Computed values

| compound | space group | theory | ε_1 at 633 nm | Im(ε) at 633 nm |
|---|---|---|---|---|
| orthorhombic Sc3Mg2Pd3 | Immm | r²SCAN | -7.4 | 7.7 |